Within HSE06, beryllium carbonate (Cc) is found to have a computed bandgap of 7.73 eV.